With DFT-LDA, we obtain for rutile TiO2 with 2 Y for Ti and 1 O vacancy in 24 formula units (lowest arrangement found, stress-free, space group P1, the ideal rutile cell's axes a ≤ b) (remark: not checked against measurements; the rutile cell can't hold a distortion that may lower it; the cell is polar, so this may be a frozen ferroelectric's response; undoped rutile TiO2 comes out much too soft; includes local shifts around the defects) an ionic polarisation (point-charge model, formal valences) of 6.4 μC cm⁻².

With transition-state theory on rev-vdW-DF2//r2SCAN+rVV10, we obtain for the reaction SiH2Cl2(g) → SiHCl2* + H* (dissociative adsorption) at the two atoms of one dimer (bare Si and bare Si) on clean, fully strained Si0.5Ge0.5(001)-2×1, lattice-matched in plane to Si (strain −2.0%) (2.36 nm² cell) (remark: r2SCAN+rVV10 missed its lab check on barriers; one random arrangement of the alloy) a log₁₀ of the rate of crossing the barrier from the gas, per free site, in s⁻¹, at p = 1 Torr and T = 400 °C of 1.4, a log₁₀ of the rate of crossing the barrier from the gas, per free site, in s⁻¹, at p = 1 Torr and T = 600 °C of 1.4, a log₁₀ of the rate of crossing the barrier from the gas, per free site, in s⁻¹, at p = 1 Torr and T = 800 °C of 1.5, a log₁₀ of the rate of crossing the barrier from the gas, per free site, in s⁻¹, at p = 1 Torr and T = 1000 °C of 1.5, a log k (base 10, s⁻¹) referenced to the adsorbed state, T = 400 °C of 9.3 and a log k (base 10, s⁻¹) referenced to the adsorbed state, T = 600 °C of 9.9.

With HSE, we obtain for a Hf monovacancy complexed with H in an interstitial position in hafnon (hafnium silicate) (charge 0, spin 1/2, about C1 symmetry, nucleus: Hf with 8 O at 1.99 to 2.40 Å, 2.4 Å from the atom with the most spin) (remark: this charge is never the stable one) a N↑ − N↓ in the atom's Voronoi cell of -0.008 electrons, an integrated p spin density inside the atomic PAW sphere of -0.001 electrons and a d-orbital spin population in the atom's PAW sphere of -0.007 electrons.

With HSE06 ΔSCF on r2SCAN geometries, we obtain for P on Si's site next to S on O's site in alpha-quartz SiO2 in P3221 (charge -1, atom: S with 1 Si at 2.01 Å, part of the defect) (remark: such values missed their lab check, which had only other elements) a S 2p BE shift referenced to the sulfur-on-oxygen defect with charge 0 of -3.08 eV.

Calculations on N2H4(ads) on β-Si3N4(0001), surface termination 6.0 NH2/nm² + 6.0 NH/nm² (coverage 0.67 per nm², intact) with r2SCAN+rVV10 (remark: not checked against measurements) yield an E_ad (negative values indicate attraction to the surface) of -0.44 eV.

Calculations on the etch step (*Ge)2(*GeCl)SiCl + Cl(g) → (*Ge)2SiCl2 + *GeCl• (Cl• breaking the Si-Ge dimer bond, from the Si side; Ge in place of three of the site's Si neighbours) on Si(100)(2×1)-Cl, one Cl atop each dimer atom (1.18 nm² cell) with rev-vdW-DF2//r2SCAN+rVV10 (remark: r2SCAN+rVV10 missed its lab check on barriers; its electronic state is in doubt; other bonds change too; semilocal DFT tends to lower or remove radicals' barriers; the etchant has already bound at the start; the saddle may be that of another motion; without the halogen atom's spin-orbit coupling) yield a ΔE_TS (relative to the separated reactants) of -1.29 eV.

With transition-state theory on r2SCAN+rVV10, we obtain for tricarbonyl(cycloheptatriene)molybdenum adsorbed on a full inhibitor layer of pyridine (bound by pyridine → C5H4N* + ½ H2; 4.6 per nm²) on clean Mo(110) surface (1.54 nm² cell) (remark: not checked against measurements; with estimated vibrations) an activation energy for molecular desorption from the Arrhenius equation at 250 °C of 0.52 eV, a log₁₀ of the Arrhenius prefactor for desorption of the intact molecule, in s⁻¹, at 250 °C of 17.9, a log10(k_des/s⁻¹) for molecular desorption at 150 °C of 11.7 and a log10(k_des/s⁻¹) for molecular desorption at 250 °C of 12.9.

Calculations on WSi2 (tungsten disilicide) in I4/mmm (C11b structure, in tension along [110], other stresses relaxed) with r²SCAN yield a dilatation at 1% applied strain in tension of 0.8 %, a dilatation at 2.5% applied strain in tension of 1.9 %, a dilatation at 5% applied strain in tension of 3.8 %, a dilatation at 7.5% applied strain in tension of 5.8 % and a dilatation at 10% applied strain in tension of 7.8 %.